| crystal | case | theory | Rh partial atomic charge (Hirshfeld) [e] | Cp ligand charge (Hirshfeld) [e] | Hirshfeld charge on the MeCN ligand [e] |
|---|---|---|---|---|---|
| gaseous RhCp(NCMe) | name: (acetonitrile)(cyclopentadienyl)rhodium | ωB97X-D3(BJ) | 0.29 | -0.05 | -0.24 |